With r²SCAN, we obtain for the largely disordered HfNi/HfO<sub>2</sub> interface, with 4.5 interfacial O atoms per nm² (remark: a learned potential made the glass) a Φ<sub>m</sub> of the separated electrode of 4.163 eV.
With r²SCAN, we obtain for largely disordered CdV on amorphous HfO2 with 2 O/nm² between them (remark: a learned potential made the glass) a Φ<sub>m</sub> of the separated electrode of 4.545 eV and a work per unit area to separate the interface without relaxation of 2.426 J/m2.
Calculations on the crystalline AlTi/HfSiO<sub>4</sub> interface, with 4.5 interfacial O atoms per nm² with r²SCAN (remark: a learned potential made the glass) yield a Φ<sub>m</sub> of the separated electrode of 4.123 eV and a work per unit area to separate the interface without relaxation of 1.965 J/m2.
Calculations on crystalline TaWN2 on amorphous Al2O3 with 4.5 O/nm² between them with r²SCAN (remark: a learned potential made the glass) yield a Φ<sub>m</sub> of the separated electrode of 5.753 eV.
With r²SCAN, we obtain for crystalline HfMoN2 on amorphous Al2O3 (remark: a learned potential made the glass) a Φ<sub>m</sub> of the separated electrode of 2.978 eV and a work per unit area to separate the interface without relaxation of 1.809 J/m2.
With r²SCAN, we obtain for largely disordered AlSc on amorphous HfO2 with 2 O/nm² between them (remark: a learned potential made the glass) a Φ<sub>m</sub> of the separated electrode of 3.285 eV and a work per unit area to separate the interface without relaxation of 3.994 J/m2.
With r²SCAN, we obtain for the Hf<sub>3</sub>Zn/HfO<sub>2</sub> interface (remark: a learned potential made the glass) a Φ<sub>m</sub> of the separated electrode of 3.541 eV and a work per unit area to separate the interface without relaxation of 3.544 J/m2.
With r²SCAN, we obtain for the crystalline IrTa/Al<sub>2</sub>O<sub>3</sub> interface (remark: a learned potential made the glass) a Φ<sub>m</sub> of the separated electrode of 4.560 eV and a work per unit area to separate the interface without relaxation of 3.633 J/m2.